First-principles data

1. PtAu3In2 [C2/m, #12]: r²SCAN bare Drude plasma energy 5.81 eV, minimum principal-axis bare plasma energy ħω_p,min 5.43 eV, ħω of the lowest plasmon 10.99 eV, negative of the ratio of the real to the imaginary part of the permittivity at 633 nm 1.3, fraction of incident sunlight absorbed by an opaque specimen 24 %, T_lum (film thickness 10 nm) 30 %
2. La2YRh4Ge3 [P-4m2]: r²SCAN bare Drude plasma energy 3.22 eV, minimum principal-axis bare plasma energy ħω_p,min 3.01 eV, ħω of the lowest plasmon 14.32 eV, fraction of incident sunlight absorbed by an opaque specimen 49 %, T_lum (film thickness 10 nm) 23 %, hyperbolic window width 0.00 eV